DFT results

According to PBEsol, CsRbPb2STe2 in Cm (sheared by +5.4% between the [001] and [010] axes) (remark: doubtful) has a mean electronic relative permittivity of 7.211 and a long-wavelength refractive index (mean over directions) of 2.685. According to PBEsol, RaSnO3 in Pm-3m (remark: doubtful: two programs disagree under PBEsol) has a mean electronic relative permittivity of 5.622 and a long-wavelength refractive index (mean over directions) of 2.371. According to AK13, SrMg2O3 in Immm has a mean electronic relative permittivity of 3.075 and a long-wavelength refractive index (mean over directions) of 1.754. According to PBEsol, LuSc2F9 in R-3 has a mean electronic relative permittivity of 2.691, a long-wavelength refractive index (mean over directions) of 1.640 and a birefringence (extraordinary less ordinary index) of 0.007. According to r2SCAN, RbInW2O8 in P-3m1 has a mean electronic relative permittivity of 2.752, a long-wavelength refractive index (mean over directions) of 1.659 and a birefringence (extraordinary less ordinary index) of -0.035. According to LDA, CsAuCl6 in R-3 (remark: doubtful) has a mean electronic relative permittivity of 4.530 and a long-wavelength refractive index (mean over directions) of 2.128. According to r2SCAN+D3(BJ)-ATM, calcium pyrovanadate in P-1 ((001) plane strained biaxially by +2%) has a mean electronic relative permittivity of 3.728 and a long-wavelength refractive index (mean over directions) of 1.931. According to PBEsol, Ca2MgO3 in P-3m1 has a mean electronic relative permittivity of 3.769, a long-wavelength refractive index (mean over directions) of 1.942 and a birefringence (extraordinary less ordinary index) of -0.003. According to r2SCAN+D3(BJ), diindium trisulfide in C2/m ((001) plane strained biaxially by +1%) has a mean electronic relative permittivity of 7.062 and a long-wavelength refractive index (mean over directions) of 2.657. As measured, In2S3 (β, I41/amd) has an electronic permittivity of 6.5 (300 K, n-type). As measured, In2S3 (γ, P-3m1) has a refractive index of 3.06 (300 K, As-doped). According to PBEsol, Cs3KAu2P2 in Pm (remark: doubtful) has a mean electronic relative permittivity of 7.441 and a long-wavelength refractive index (mean over directions) of 2.728. According to r2SCAN, CsInSe2 in C2/c has a mean electronic relative permittivity of 4.077 and a long-wavelength refractive index (mean over directions) of 2.019. At the SG4 level, AlP in P42/mnm (+3% biaxial strain in the (100) plane) (remark: doubtful) shows a mean electronic relative permittivity of 8.522 and a long-wavelength refractive index (mean over directions) of 2.919. When unstrained AlP (F-43m) is measured, the refractive index is 3.03 (near the band gap wavelength). When unstrained AlP (cubic, F-43m) is measured, the electronic permittivity is 7.4. At the PBEsol level, Na2GeClBr3 in Immm (remark: doubtful) shows a mean electronic relative permittivity of 5.621 and a long-wavelength refractive index (mean over directions) of 2.371. According to AK13, Na2LiO3 in Cm has a mean electronic relative permittivity of 1.977 and a long-wavelength refractive index (mean over directions) of 1.406. At the PBEsol level, SrCaAuP in F-43m (remark: doubtful) shows a mean electronic relative permittivity of 28.42 and a long-wavelength refractive index (mean over directions) of 5.331. At the r2SCAN+D3(BJ) level, lutetium orthoniobate in P2/c shows a mean electronic relative permittivity of 4.713 and a long-wavelength refractive index (mean over directions) of 2.171. At the PBEsol level, LiTaPtCd in F-43m (remark: doubtful) shows a mean electronic relative permittivity of 22.40 and a long-wavelength refractive index (mean over directions) of 4.733. According to PBEsol, ordered BeZn0.5Cd0.5Se2 in I-4 has a mean electronic relative permittivity of 6.863, a long-wavelength refractive index (mean over directions) of 2.620 and a birefringence (extraordinary less ordinary index) of -0.073. According to PBEsol, MgZn2In2Se6 in P1 (remark: doubtful) has a mean electronic relative permittivity of 7.352 and a long-wavelength refractive index (mean over directions) of 2.712. According to r2SCAN, BaHfV2O8 in P-3m1 ((10-10) biaxial strain, ε∥ = +2%, ε⊥ = 0) has a mean electronic relative permittivity of 3.542 and a long-wavelength refractive index (mean over directions) of 1.882. According to r2SCAN, YAgTe2 in P-421m (remark: doubtful) has a mean electronic relative permittivity of 9.552 and a long-wavelength refractive index (mean over directions) of 3.091. According to r2SCAN, Li2MgGeSe2S2 in C2 has a mean electronic relative permittivity of 4.464 and a long-wavelength refractive index (mean over directions) of 2.113. At the PBEsol level, BeCu2Br2Cl2 in Fmm2 shows a mean electronic relative permittivity of 4.201 and a long-wavelength refractive index (mean over directions) of 2.050. At the r2SCAN level, LaCN2F in Cmcm shows a mean electronic relative permittivity of 4.036 and a long-wavelength refractive index (mean over directions) of 2.009. At the r2SCAN level, TlGeGaF6 in P3 (in the unit cell of TlSnGaF6) (remark: doubtful) shows a mean electronic relative permittivity of 2.628, a long-wavelength refractive index (mean over directions) of 1.621 and a birefringence (extraordinary less ordinary index) of -0.058. At the r2SCAN level, In2STe2 in Cc shows a mean electronic relative permittivity of 7.086 and a long-wavelength refractive index (mean over directions) of 2.662. At the r2SCAN level, FrNaSe in P4/nmm shows a mean electronic relative permittivity of 3.998, a long-wavelength refractive index (mean over directions) of 2.000 and a birefringence (extraordinary less ordinary index) of -0.008. According to r2SCAN, ordered Cs0.25Rb0.75Sr0.5Ca0.5As in Fmm2 has a mean electronic relative permittivity of 5.321 and a long-wavelength refractive index (mean over directions) of 2.307. According to r2SCAN, KTlInNbTe4 in I222 (remark: doubtful) has a mean electronic relative permittivity of 8.903 and a long-wavelength refractive index (mean over directions) of 2.984. According to r2SCAN, Li2Ba2ZrSe5 in C2/m (remark: doubtful) has a mean electronic relative permittivity of 6.084 and a long-wavelength refractive index (mean over directions) of 2.467. According to r2SCAN+D3(BJ), BaNbSbO6 in Cm has a mean electronic relative permittivity of 3.700 and a long-wavelength refractive index (mean over directions) of 1.924. At the GAM level, YSi2TaO8 in I-4m2 shows a mean electronic relative permittivity of 4.082, a long-wavelength refractive index (mean over directions) of 2.021 and a birefringence (extraordinary less ordinary index) of 0.082.